Relaxed structures from a DFT study of Ti(N(CH3)2)2Cl2 adsorbed on Si-terminated C54-TiSi2(111) precovered with 3.7 N(CH3)2 per nm²

They can include metastable forms and reference structures, such as a clean host or a free molecule. Learned potentials proposed many of the starting structures, and made any amorphous part.

A slab (C14Cl2H42N7Si48Ti25, net moment 0.1 μB), relaxed in rev-vdW-DF2 with the first 30 atoms held:
138
Lattice="11.8869 0 0 -3.2621 11.4608 0 0 0 30" pbc="T T F"
Si 0.07 2.651 6
Si 6.014 2.651 6
Si 2.945 6.471 6
Si 8.889 6.471 6
Si -0.123 10.292 6
Si 5.82 10.292 6
Si 3.042 1.896 6.934
Si 8.986 1.896 6.934
Si -0.026 5.716 6.934
Si 5.917 5.716 6.934
Si 2.849 9.536 6.934
Si 8.792 9.536 6.934
Ti 5.072 0.384 7.256
Ti 11.016 0.384 7.256
Ti 2.004 4.204 7.256
Ti 7.947 4.204 7.256
Ti -1.065 8.024 7.256
Ti 4.879 8.024 7.256
Ti -0.968 3.448 8.19
Ti 4.975 3.448 8.19
Ti 1.907 7.269 8.19
Ti 7.85 7.269 8.19
Ti -1.162 11.089 8.19
Ti 4.782 11.089 8.19
Si 1.062 1.936 8.512
Si 7.005 1.936 8.512
Si 3.937 5.757 8.512
Si 9.88 5.757 8.512
Si 0.868 9.577 8.512
Si 6.812 9.577 8.512
Si 3.999 1.213 9.45
Si 6.858 5.024 9.445
Si 3.797 8.838 9.444
Si 9.93 1.201 9.453
Si 0.915 5.014 9.453
Si -2.15 8.849 9.454
Si 2.923 3.457 9.741
Si 8.867 3.457 9.723
Si -0.142 7.265 9.704
Si 5.797 7.278 9.736
Si 2.735 11.094 9.709
Si 8.662 11.099 9.737
Si -0.223 10.342 10.54
Si -0.049 2.726 10.575
Si 5.906 2.702 10.584
Si 2.839 6.543 10.563
Si 8.767 6.509 10.575
Si 5.702 10.366 10.565
Ti 1.995 1.176 11.127
Ti 7.939 1.198 11.132
Ti 4.864 5.001 11.116
Ti 1.803 8.827 11.092
Ti 7.729 8.804 11.112
Ti -1.076 5.03 11.15
Ti 4.986 0.413 11.873
Ti 7.819 4.195 11.899
Ti -1.165 8.026 11.871
Ti 10.911 0.389 12.008
Ti 1.919 4.193 12.008
Ti 4.771 8.027 11.993
Si -2.256 10.315 12.147
Si 3.995 2.698 12.193
Si 9.875 2.76 12.237
Si 6.842 6.509 12.195
Si 0.874 6.566 12.192
Si 3.741 10.399 12.204
Si 0.317 2.371 12.928
Si 3.188 6.181 12.914
Si 6.062 9.999 12.913
Si 0.06 10.208 12.901
Si 9.111 6.35 13.13
Si 6.27 2.492 13.18
N 1.159 3.441 14.122
N 3.96 7.323 14.081
N 6.913 11.041 14.123
H 2.339 8.696 14.19
H 8.582 0.966 14.338
H -0.431 4.838 14.305
H 2.635 1.949 14.477
H 5.46 5.88 14.498
H 8.368 9.519 14.452
H -0.707 7.461 14.698
H 4.782 0.696 14.815
C 3.105 8.255 14.84
C 9.373 0.504 14.942
N 6.297 2.155 14.904
C 0.355 4.384 14.921
N 9.301 6.514 14.873
C 2.142 2.777 15.004
C 4.939 6.706 15.002
C 7.886 10.346 14.993
H 10.022 1.301 15.344
H 2.913 3.503 15.317
H 7.904 3.45 15.268
H 1.007 5.18 15.319
H 5.681 7.461 15.31
H 3.725 9.068 15.258
H 8.669 11.056 15.315
H 7.471 5.624 15.373
C 5.477 1.15 15.541
C -1.485 7.258 15.455
H 2.609 7.723 15.672
C 7.169 2.853 15.827
H -0.118 3.863 15.776
H 5.648 11.425 15.791
H 1.641 2.38 15.907
C 8.305 6.145 15.858
H 4.433 6.318 15.904
H -1.82 8.233 15.866
H 7.378 9.94 15.888
H 6.101 0.332 15.959
H -1.021 6.686 16.284
H 4.878 1.581 16.372
H 7.904 7.036 16.382
H 7.721 2.14 16.469
H 6.602 3.531 16.498
H 8.735 5.473 16.628
H 0.865 10.012 16.599
H 0.517 8.341 17.133
C 0.687 9.367 17.482
Cl 2.411 6.074 18.031
H -0.235 9.724 17.979
H 2.315 11.45 18.133
Cl 5.128 8.732 18.213
N 1.813 9.405 18.398
Ti 3.049 8.079 18.863
C 2.099 10.727 18.938
H 1.239 11.107 19.523
H 2.976 10.697 19.604
H 4.567 6.532 20.455
N 3.021 7.947 20.74
C 3.984 6.994 21.268
H 1.489 9.268 21.303
H 3.478 6.182 21.822
C 2.215 8.582 21.758
H 4.702 7.489 21.949
H 1.655 7.828 22.343
H 2.843 9.153 22.469

A slab (C14Cl2H42N7Si48Ti25, net moment 0.1 μB), relaxed in rev-vdW-DF2 with the first 30 atoms held:
138
Lattice="11.8869 0 0 -3.2621 11.4608 0 0 0 30" pbc="T T F"
Si 0.07 2.651 6
Si 6.014 2.651 6
Si 2.945 6.471 6
Si 8.889 6.471 6
Si -0.123 10.292 6
Si 5.82 10.292 6
Si 3.042 1.896 6.934
Si 8.986 1.896 6.934
Si -0.026 5.716 6.934
Si 5.917 5.716 6.934
Si 2.849 9.536 6.934
Si 8.792 9.536 6.934
Ti 5.072 0.384 7.256
Ti 11.016 0.384 7.256
Ti 2.004 4.204 7.256
Ti 7.947 4.204 7.256
Ti -1.065 8.024 7.256
Ti 4.879 8.024 7.256
Ti -0.968 3.448 8.19
Ti 4.975 3.448 8.19
Ti 1.907 7.269 8.19
Ti 7.85 7.269 8.19
Ti -1.162 11.089 8.19
Ti 4.782 11.089 8.19
Si 1.062 1.936 8.512
Si 7.005 1.936 8.512
Si 3.937 5.757 8.512
Si 9.88 5.757 8.512
Si 0.868 9.577 8.512
Si 6.812 9.577 8.512
Si 0.908 5.016 9.431
Si 6.873 5.018 9.437
Si -2.148 8.845 9.449
Si 3.989 1.206 9.456
Si 9.936 1.197 9.461
Si 3.804 8.856 9.458
Si 8.877 3.446 9.712
Si 2.918 3.465 9.697
Si -0.15 7.28 9.735
Si 5.792 7.277 9.73
Si 2.726 11.1 9.736
Si 8.679 11.094 9.718
Si -0.061 2.674 10.588
Si 5.88 2.678 10.562
Si 2.87 6.545 10.593
Si 8.805 6.555 10.575
Si 5.709 10.34 10.558
Si -0.235 10.382 10.585
Ti 1.985 1.21 11.117
Ti -1.066 4.984 11.102
Ti 4.894 4.993 11.081
Ti 1.783 8.823 11.107
Ti 7.735 8.825 11.112
Ti 7.921 1.193 11.177
Ti 10.939 0.419 11.894
Ti 1.852 4.138 11.873
Ti 7.856 4.182 11.88
Ti 4.943 0.418 11.969
Ti -1.15 8.008 12.023
Ti 4.777 8.012 11.992
Si 0.924 6.498 12.143
Si 9.894 2.698 12.223
Si 3.977 2.754 12.214
Si 6.852 6.533 12.15
Si 3.685 10.332 12.169
Si -2.195 10.377 12.196
Si 3.264 5.986 12.924
Si 9.153 6.11 12.927
Si 0.183 9.97 12.93
Si 6.016 10.242 12.925
Si 6.256 2.452 13.079
Si 0.26 2.595 13.218
H 2.184 0.791 14.09
N 4.055 7.126 14.097
N -1.929 7.238 14.105
N 0.805 11.254 14.061
H 2.327 8.315 14.335
H 8.312 8.579 14.259
H 5.691 5.801 14.416
H -0.385 5.819 14.486
H 8.399 1.506 14.636
H 2.7 10.446 14.591
C 3.039 0.597 14.747
N 6.564 2.521 14.818
C 3.153 7.923 14.941
C 9.099 8.145 14.889
H 10.791 0.87 15.034
N 0.263 2.472 14.971
C -0.942 6.609 15.008
C 5.105 6.551 14.962
H 3.47 1.563 15.053
C 1.834 10.916 15.065
H 1.64 4.044 15.181
H 4.79 3.552 15.272
H 5.777 7.353 15.307
H -2.18 8.969 15.302
C 7.797 2.022 15.398
H -0.225 7.371 15.361
H 3.711 8.759 15.39
H 5.442 0.385 15.539
H 2.678 0.067 15.65
C 11.408 1.475 15.714
H 8.623 7.601 15.727
H 8.409 2.843 15.824
C 5.7 3.183 15.77
C 1.066 3.341 15.807
H 4.644 6.067 15.845
H 2.731 7.304 15.758
H 1.429 10.25 15.85
H -1.451 6.164 15.886
H 7.582 1.298 16.21
H 6.21 4.047 16.244
H 0.198 0.783 16.257
H 1.782 2.765 16.427
Cl 6.285 9.988 16.356
H 10.741 1.944 16.466
H 0.43 3.93 16.5
H 5.399 2.494 16.586
H 6.629 6.222 17.594
H 4.195 5.893 18.179
H 7.433 7.714 18.151
Ti 5.279 9.454 18.31
C 6.667 6.967 18.413
Cl 3.147 10.186 18.411
N 5.371 7.601 18.606
H 9.054 0.599 18.687
C 4.313 6.672 18.957
H 3.358 7.202 19.066
H 6.994 6.446 19.333
H 10.677 0.568 19.416
C 9.629 0.244 19.558
N 6.277 10.258 19.686
H 4.541 6.158 19.91
H 9.222 0.748 20.455
C 7.004 9.727 20.817
H 8.082 9.973 20.751
H 6.897 8.636 20.864
H 6.626 10.153 21.766

A slab (C14Cl2H42N7Si48Ti25), relaxed in rev-vdW-DF2 with the first 30 atoms held:
138
Lattice="11.8869 0 0 -3.2621 11.4608 0 0 0 30" pbc="T T F"
Si 0.07 2.651 6
Si 6.014 2.651 6
Si 2.945 6.471 6
Si 8.889 6.471 6
Si -0.123 10.292 6
Si 5.82 10.292 6
Si 3.042 1.896 6.934
Si 8.986 1.896 6.934
Si -0.026 5.716 6.934
Si 5.917 5.716 6.934
Si 2.849 9.536 6.934
Si 8.792 9.536 6.934
Ti 5.072 0.384 7.256
Ti 11.016 0.384 7.256
Ti 2.004 4.204 7.256
Ti 7.947 4.204 7.256
Ti -1.065 8.024 7.256
Ti 4.879 8.024 7.256
Ti -0.968 3.448 8.19
Ti 4.975 3.448 8.19
Ti 1.907 7.269 8.19
Ti 7.85 7.269 8.19
Ti -1.162 11.089 8.19
Ti 4.782 11.089 8.19
Si 1.062 1.936 8.512
Si 7.005 1.936 8.512
Si 3.937 5.757 8.512
Si 9.88 5.757 8.512
Si 0.868 9.577 8.512
Si 6.812 9.577 8.512
Si 4 1.212 9.45
Si 6.856 5.023 9.444
Si 3.796 8.838 9.445
Si 9.928 1.201 9.452
Si 0.916 5.014 9.453
Si -2.151 8.85 9.455
Si 2.924 3.457 9.742
Si 8.865 3.457 9.72
Si -0.143 7.264 9.702
Si 5.798 7.279 9.742
Si 2.735 11.094 9.71
Si 8.662 11.098 9.733
Si -0.224 10.342 10.539
Si -0.05 2.727 10.57
Si 5.906 2.7 10.588
Si 2.843 6.546 10.563
Si 8.763 6.511 10.572
Si 5.7 10.363 10.564
Ti 1.994 1.176 11.125
Ti 7.938 1.196 11.135
Ti 4.866 5.002 11.12
Ti 1.801 8.826 11.092
Ti 7.728 8.805 11.114
Ti -1.079 5.032 11.151
Ti 4.987 0.416 11.875
Ti 7.816 4.191 11.899
Ti -1.156 8.03 11.867
Ti 10.912 0.39 11.997
Ti 1.922 4.19 12.009
Ti 4.773 8.027 12.002
Si -2.255 10.314 12.144
Si 3.997 2.698 12.196
Si 9.876 2.759 12.228
Si 6.843 6.511 12.205
Si 0.879 6.56 12.181
Si 3.733 10.396 12.209
Si 0.313 2.371 12.921
Si 3.193 6.174 12.914
Si 6.05 10.016 12.913
Si 0.058 10.22 12.9
Si 9.128 6.317 13.104
Si 6.274 2.485 13.195
N 1.164 3.423 14.127
N 3.939 7.315 14.103
N 6.919 11.064 14.104
H 2.28 8.641 14.198
H 8.607 1.009 14.326
H -0.417 4.825 14.321
H 8.338 9.509 14.435
H 2.625 1.912 14.466
H 5.467 5.906 14.537
H -0.6 7.382 14.602
N 9.37 6.531 14.84
C 9.405 0.55 14.923
H 4.844 0.68 14.893
N 6.322 2.179 14.924
C 0.368 4.364 14.932
C 3.064 8.237 14.851
C 2.14 2.74 15
C 4.906 6.708 15.037
C 7.898 10.367 14.965
H 7.901 3.525 15.231
H 3.66 9.076 15.246
H 8.715 11.061 15.233
H 10.071 1.351 15.292
H 2.922 3.453 15.317
H 1.024 5.159 15.328
H 7.518 5.73 15.407
C -1.396 7.292 15.361
H 5.616 7.477 15.388
C 5.505 1.196 15.608
H 2.59 7.714 15.703
H -1.691 8.319 15.657
H 8.956 0.034 15.791
C 7.189 2.922 15.815
H -0.108 3.842 15.786
C 8.367 6.267 15.848
H 1.637 2.339 15.902
H 4.38 6.284 15.915
H 7.41 10.008 15.89
H 6.134 0.428 16.104
H -0.966 6.794 16.254
H 7.988 7.205 16.305
H 4.875 1.666 16.391
H 7.767 2.24 16.47
H 6.613 3.602 16.478
H 8.784 5.644 16.667
H -2.047 10.114 17.298
H 11.544 0.594 17.541
Cl 4.895 9.71 17.877
H 5.473 6.738 18.123
H 6.918 5.692 18.245
H -2.327 8.663 18.297
C -2.37 9.76 18.296
C 11.3 0.207 18.548
N 8.176 10.219 18.596
H 10.266 0.512 18.78
C 6.259 6.383 18.802
H -1.641 10.146 19.034
Ti 6.647 9.338 19.248
H 0.079 0.695 19.284
N 7.014 7.504 19.333
H 5.785 5.807 19.62
H 8.842 6.503 19.713
C 8.084 7.112 20.24
H 8.589 7.997 20.658
H 7.689 6.522 21.086
Cl 6.291 10.112 21.332

A slab (C14Cl2H42N7Si48Ti25, net moment 0.1 μB), relaxed in rev-vdW-DF2 with the first 30 atoms held:
138
Lattice="11.8869 0 0 -3.2621 11.4608 0 0 0 30" pbc="T T F"
Si 0.07 2.651 6
Si 6.014 2.651 6
Si 2.945 6.471 6
Si 8.889 6.471 6
Si -0.123 10.292 6
Si 5.82 10.292 6
Si 3.042 1.896 6.934
Si 8.986 1.896 6.934
Si -0.026 5.716 6.934
Si 5.917 5.716 6.934
Si 2.849 9.536 6.934
Si 8.792 9.536 6.934
Ti 5.072 0.384 7.256
Ti 11.016 0.384 7.256
Ti 2.004 4.204 7.256
Ti 7.947 4.204 7.256
Ti -1.065 8.024 7.256
Ti 4.879 8.024 7.256
Ti -0.968 3.448 8.19
Ti 4.975 3.448 8.19
Ti 1.907 7.269 8.19
Ti 7.85 7.269 8.19
Ti -1.162 11.089 8.19
Ti 4.782 11.089 8.19
Si 1.062 1.936 8.512
Si 7.005 1.936 8.512
Si 3.937 5.757 8.512
Si 9.88 5.757 8.512
Si 0.868 9.577 8.512
Si 6.812 9.577 8.512
Si 4 1.212 9.45
Si 6.856 5.023 9.445
Si 3.797 8.838 9.445
Si 9.929 1.202 9.451
Si 0.915 5.014 9.453
Si -2.149 8.85 9.453
Si 2.923 3.456 9.741
Si 8.866 3.458 9.721
Si -0.142 7.265 9.703
Si 5.798 7.279 9.74
Si 2.735 11.093 9.71
Si 8.662 11.098 9.732
Si -0.222 10.342 10.538
Si -0.05 2.725 10.573
Si 5.904 2.701 10.587
Si 2.84 6.543 10.561
Si 8.766 6.508 10.575
Si 5.702 10.368 10.567
Ti 1.994 1.175 11.126
Ti 7.937 1.199 11.129
Ti 4.864 5.002 11.12
Ti 1.804 8.826 11.095
Ti 7.731 8.804 11.108
Ti -1.077 5.031 11.151
Ti 4.989 0.413 11.875
Ti 7.816 4.192 11.9
Ti -1.161 8.028 11.869
Ti 10.909 0.392 11.997
Ti 1.92 4.191 12.007
Ti 4.773 8.023 12.002
Si -2.257 10.315 12.142
Si 3.995 2.697 12.195
Si 9.873 2.76 12.232
Si 6.845 6.509 12.201
Si 0.877 6.564 12.186
Si 3.744 10.395 12.206
Si 0.309 2.374 12.926
Si 3.187 6.181 12.914
Si 6.075 9.987 12.909
Si 0.056 10.218 12.899
Si 9.123 6.332 13.122
Si 6.266 2.492 13.193
N 1.162 3.434 14.118
N 3.951 7.307 14.111
N 6.911 11.07 14.092
H 2.31 8.652 14.228
H 8.544 0.956 14.288
H -0.416 4.844 14.308
H 2.61 1.912 14.47
H 5.448 5.858 14.523
H 8.408 9.593 14.455
H -0.664 7.454 14.644
C 9.35 0.527 14.896
H 4.762 0.733 14.872
N 6.297 2.173 14.921
C 0.369 4.383 14.921
N 9.342 6.52 14.858
C 3.098 8.236 14.869
C 2.136 2.751 14.998
C 4.928 6.687 15.025
C 7.904 10.42 14.974
H 7.917 3.465 15.243
H 3.708 9.075 15.25
H 9.977 1.343 15.292
H 2.927 3.461 15.299
H 1.031 5.18 15.304
H 5.679 7.435 15.33
H 8.665 11.154 15.289
H 7.514 5.646 15.391
C -1.437 7.281 15.412
C 5.461 1.196 15.586
H 2.627 7.72 15.728
C 7.192 2.872 15.821
H -0.101 3.87 15.78
H -1.763 8.267 15.796
H 5.641 11.45 15.755
H 1.632 2.366 15.904
C 8.357 6.168 15.859
H 4.422 6.295 15.929
H 7.406 10.019 15.877
H 6.07 0.379 16.029
H -0.971 6.733 16.255
H 4.871 1.656 16.405
H 7.971 7.071 16.376
H 7.76 2.165 16.456
H 6.641 3.555 16.501
H 8.794 5.505 16.633
H 5.368 9.108 17.264
H 4.411 11.356 17.854
Cl 11.187 1.933 17.956
H 6.854 8.571 18.106
C 5.92 9.136 18.224
Cl -2.332 10.002 18.294
N 6.197 10.505 18.621
C 4.996 11.31 18.792
Ti 7.853 11.339 18.916
H 5.293 8.626 18.981
H 8.515 0.881 19.077
H 4.343 10.885 19.578
H 1.171 1.023 20.377
N 11.196 0.104 20.782
C 0.523 0.768 21.231
H 6.152 10.693 21.463
H 0.29 1.709 21.763
H 1.106 0.116 21.909
C 7.043 11.196 21.858
H 9.983 0.625 22.433
H 7.543 10.509 22.568

A slab (C14Cl2H42N7Si48Ti25, net moment 0.1 μB), relaxed in rev-vdW-DF2 with the first 30 atoms held:
138
Lattice="11.8869 0 0 -3.2621 11.4608 0 0 0 30" pbc="T T F"
Si 0.07 2.651 6
Si 6.014 2.651 6
Si 2.945 6.471 6
Si 8.889 6.471 6
Si -0.123 10.292 6
Si 5.82 10.292 6
Si 3.042 1.896 6.934
Si 8.986 1.896 6.934
Si -0.026 5.716 6.934
Si 5.917 5.716 6.934
Si 2.849 9.536 6.934
Si 8.792 9.536 6.934
Ti 5.072 0.384 7.256
Ti 11.016 0.384 7.256
Ti 2.004 4.204 7.256
Ti 7.947 4.204 7.256
Ti -1.065 8.024 7.256
Ti 4.879 8.024 7.256
Ti -0.968 3.448 8.19
Ti 4.975 3.448 8.19
Ti 1.907 7.269 8.19
Ti 7.85 7.269 8.19
Ti -1.162 11.089 8.19
Ti 4.782 11.089 8.19
Si 1.062 1.936 8.512
Si 7.005 1.936 8.512
Si 3.937 5.757 8.512
Si 9.88 5.757 8.512
Si 0.868 9.577 8.512
Si 6.812 9.577 8.512
Si 4 1.213 9.45
Si 6.856 5.025 9.445
Si 3.796 8.838 9.447
Si 9.93 1.201 9.452
Si 0.916 5.015 9.453
Si -2.151 8.849 9.454
Si 2.925 3.457 9.742
Si 8.867 3.456 9.719
Si -0.143 7.265 9.704
Si 5.797 7.28 9.742
Si 2.735 11.094 9.71
Si 8.663 11.099 9.735
Si -0.225 10.341 10.533
Si -0.048 2.727 10.572
Si 5.905 2.704 10.586
Si 2.839 6.544 10.561
Si 8.764 6.51 10.573
Si 5.7 10.365 10.564
Ti 1.996 1.175 11.126
Ti 7.94 1.198 11.134
Ti -1.078 5.03 11.15
Ti 4.864 5.005 11.122
Ti 1.802 8.827 11.098
Ti 7.73 8.806 11.112
Ti 4.988 0.416 11.875
Ti 7.821 4.197 11.892
Ti -1.164 8.027 11.871
Ti 10.914 0.391 12.001
Ti 1.923 4.192 12.009
Ti 4.772 8.029 12.003
Si -2.256 10.316 12.149
Si 4.002 2.701 12.201
Si 9.874 2.759 12.232
Si 6.841 6.51 12.205
Si 0.872 6.562 12.188
Si 3.74 10.399 12.208
Si 0.312 2.372 12.921
Si 3.181 6.19 12.915
Si 6.063 10.008 12.911
Si 0.054 10.222 12.893
Si 9.12 6.327 13.116
Si 6.288 2.486 13.178
N 1.167 3.426 14.118
N 3.932 7.322 14.112
N 6.929 11.049 14.117
H 2.29 8.673 14.216
H 8.609 0.985 14.342
H -0.409 4.836 14.319
H 8.393 9.533 14.437
H 2.611 1.895 14.463
H 5.441 5.891 14.535
H -0.687 7.432 14.673
C 9.402 0.517 14.939
H 4.841 0.709 14.855
N 6.36 2.166 14.901
C 0.375 4.367 14.927
N 9.321 6.483 14.858
C 3.065 8.246 14.865
C 2.134 2.729 14.994
C 4.898 6.703 15.038
C 7.904 10.353 14.98
H 7.969 3.47 15.224
H 10.059 1.309 15.34
H 2.92 3.433 15.32
H 1.035 5.155 15.329
H 3.671 9.076 15.27
H 8.683 11.059 15.32
H 7.476 5.631 15.364
C -1.474 7.253 15.426
H 5.628 7.46 15.373
C 5.523 1.193 15.571
H 2.575 7.722 15.708
C 7.234 2.887 15.799
H -0.102 3.841 15.778
C 8.309 6.161 15.839
H -1.81 8.241 15.794
H 5.673 11.443 15.791
H 1.624 2.335 15.892
H 4.379 6.29 15.925
H 7.39 9.932 15.867
H 6.133 0.392 16.039
H -1.015 6.715 16.281
H 7.908 7.077 16.323
H 4.912 1.662 16.367
H 7.787 2.19 16.46
H 6.67 3.579 16.457
Cl -0.047 10.329 16.506
H 8.72 5.516 16.643
H 8.307 9.212 17.872
H 10.781 0.127 18.107
H -1.982 8.778 18.523
Ti -0.704 11.216 18.48
Cl 2.885 1.984 18.63
C 9.014 9.402 18.699
N -2.514 10.811 18.771
H 1.963 11.145 18.805
C 11.498 0.236 18.944
H -0.057 1.281 18.985
H 8.54 9.065 19.641
H 2.223 9.553 19.559
C 1.725 10.532 19.69
N 0.286 10.373 19.84
H 10.956 0.003 19.881
H 2.163 11.035 20.573
H 0.326 8.57 20.945
C -0.097 9.592 20.994
H -1.189 9.515 21.061
H 0.273 10.059 21.928
